First-principles data

Calculations on a periodically ordered alloy containing 1 Te_N per 8 N lattice sites in AlN (aluminum nitride) (space group P6_3mc) (WZ structure, P3m1 Al8N7Te cell, charge state q = 0, tension ∥ [0001], other σij = 0) with DFT-r2SCAN (remark: the structure may change to another form before the highest stress) yield a bond distance r_Al–N (bond with the largest elongation, ε_tensile = 19.6%) of 4.303 Å, a bond distance r_Al–N (bond with the largest elongation, ε_tensile = 20%) of 4.325 Å, a bond distance r_Al–N (bond with the largest elongation, ε_tensile = 20.6%) of 4.353 Å, a bond distance r_Al–N (bond with the largest elongation, ε_tensile = 21.2%) of 4.385 Å and a bond distance r_Al–N (bond with the largest elongation, ε_tensile = 22.5%) of 4.453 Å.